Calculated properties

Calculations on an In atom (bonded to 6 O; 2.63 Å from the defect) at interstitial H (charge +1; as a hydroxyl; nearest metals In at 2.5 Å, Ga at 2.6 Å, In at 2.6 Å, Ga at 2.8 Å and In at 2.8 Å) in amorphous In-Ga oxide (In:Ga = 2:1) with LAK on r2SCAN geometries (remark: such values missed their lab check, which had only other elements; a learned potential made the glass; the sign means little, as η is near 1) yield a C_Q(¹¹⁵In) of 68 MHz.

With r2SCAN with semicore states, we obtain for an In atom (bonded to 4 O at 2.04 to 2.17 Å) in amorphous In-Ga-Zn oxide (In:Ga:Zn = 2:1:3) (defect-free, quenched sample 3) (remark: such values missed their lab check, which had only other elements; a learned potential made the glass) a C_Q(¹¹⁵In) of 200 MHz.

Calculations on an In atom (bonded to 5 O; to 6 O without the defect; 2.63 Å from the defect) at an O vacancy (charge 0; the missing O was bonded to 2 In and 2 Zn; nearest metals Zn at 1.4 Å, Zn at 1.5 Å, In at 2.4 Å, In at 2.6 Å and Zn at 3.6 Å) in a-In–Ga–Zn–O with cation ratio In:Ga:Zn = 3:1:1 with r2SCAN (remark: such values missed their lab check, which had only other elements; a learned potential made the glass) yield a C_Q(¹¹⁵In) of 174 MHz and an electric field gradient asymmetry parameter of 0.43.

Calculations on an In atom (bonded to 6 O; 3.83 Å from the defect) at an O vacancy holding two H (charge 0; as two H on metals; the missing O was bonded to 3 In; nearest metals In at 2.0 Å, In at 2.1 Å, In at 2.2 Å, In at 3.3 Å and Zn at 3.3 Å) in amorphous In-Zn-O with In:Zn = 5:1 with r2SCAN (remark: such values missed their lab check, which had only other elements; a learned potential made the glass) yield a C_Q(¹¹⁵In) of -318 MHz and an electric field gradient asymmetry parameter of 0.45.

Calculations on an In atom (neighbours O at 2.13, 2.16, 2.17 and 2.28 Å; H at 1.75 Å; nearest metal Ga at 3.16 Å; 1.75 Å from the defect) at two interstitial H from a split H2 (charge 0; as one H on metal and a hydroxyl; the metals nearest to either H are In at 1.7 Å, Zn at 2.5 Å, Ga at 2.6 Å, In at 2.6 Å and Ga at 3.0 Å) in a-In–Ga–Zn–O with cation ratio In:Ga:Zn = 2:1:1 with r2SCAN (remark: such values missed their lab check, which had only other elements; a learned potential made the glass; the structure isn't a minimum in HSE06) yield a C_Q(¹¹⁵In) of -322 MHz and an electric field gradient asymmetry parameter of 0.69.

With HSE06 on r2SCAN geometries, we obtain for an In atom (bonded to 6 O; 3.84 Å from the defect) at an O vacancy (charge 0; the missing O was bonded to 3 In and 1 Zn; nearest metals Zn at 1.7 Å, In at 2.0 Å, In at 2.2 Å, In at 2.8 Å and Zn at 3.0 Å) in a-In–Ga–Zn–O with cation ratio In:Ga:Zn = 5:1:3 (remark: such values missed their lab check, which had only other elements; a learned potential made the glass; it may ionize in a larger cell) a C_Q(¹¹⁵In) of -207 MHz.

With HSE06 on r2SCAN geometries, we obtain for an In atom (bonded to 6 O; 3.27 Å from the defect) at interstitial H (charge -1; as a hydroxyl; nearest metals In at 2.7 Å, In at 2.8 Å, Zn at 2.9 Å, In at 3.2 Å and In at 3.3 Å) in a-In–Ga–Zn–O with cation ratio In:Ga:Zn = 10:1:1 (remark: such values missed their lab check, which had only other elements; a learned potential made the glass; it may ionize in a larger cell; metals trap two of the electrons, and in HSE06 such forms are almost never as stable as charge +1) a C_Q(¹¹⁵In) of 246 MHz.

With HSE06 on r2SCAN geometries, we obtain for an In atom (bonded to 6 O; 3.41 Å from the defect) at interstitial H (charge -1; as H on metal; nearest metals In at 1.9 Å, In at 2.1 Å, In at 2.9 Å, In at 3.3 Å and In at 3.4 Å) in amorphous In2O3 (remark: such values missed their lab check, which had only other elements; a learned potential made the glass; usually not the lowest form at this charge; the sign means little, as η is near 1) a C_Q(¹¹⁵In) of -135 MHz.

Calculations on an In atom (bonded to 6 O; 3.72 Å from the defect) at an O vacancy (charge 0; the missing O was bonded to 2 In and 2 Ga; nearest metals Ga at 1.7 Å, In at 1.9 Å, Ga at 2.6 Å, In at 2.7 Å and Ga at 3.6 Å) in amorphous In-Ga-Zn oxide (In:Ga:Zn = 2:3:1) with HSE06 on r2SCAN geometries (remark: such values missed their lab check, which had only other elements; a learned potential made the glass) yield a C_Q(¹¹⁵In) of -316 MHz.

Calculations on an In atom (bonded to 6 O; 3.40 Å from the defect) at an O vacancy with one H 4.4 Å away (charge +1; as H on metal; the missing O was bonded to 2 Ga and 1 Zn; the metals nearest to the vacant site are Ga at 1.8 Å, Ga at 2.0 Å, Zn at 2.7 Å, Zn at 2.9 Å and Zn at 3.2 Å) in a-InGaZnO$_4$ cooled at a rate of 3 × 10¹² K/s with HSE06 on r2SCAN geometries (remark: such values missed their lab check, which had only other elements; a learned potential made the glass) yield a C_Q(¹¹⁵In) of -143 MHz.

Calculations on an In atom (bonded to 4 O and 1 H; to 6 O without the defect; 2.18 Å from the defect) at an O vacancy with one H 4.0 Å away (charge -1; as H on metal; the missing O was bonded to 4 In; the metals nearest to the vacant site are In at 1.7 Å, In at 1.9 Å, In at 2.0 Å, Zn at 3.7 Å and Ga at 3.8 Å) in a-In–Ga–Zn–O with cation ratio In:Ga:Zn = 4:1:1 with HSE06 on r2SCAN geometries (remark: such values missed their lab check, which had only other elements; a learned potential made the glass; metals trap two of the electrons, and in HSE06 such forms are almost never as stable as charge +1) yield a C_Q(¹¹⁵In) of -277 MHz.

With LAK on r2SCAN geometries, we obtain for an In atom (bonded to 6 O at 2.16 to 2.33 Å) in amorphous In-Zn-O with In:Zn = 2:1 (defect-free quenched configuration #8) (remark: such values missed their lab check, which had only other elements; a learned potential made the glass) a C_Q(¹¹⁵In) of 189 MHz.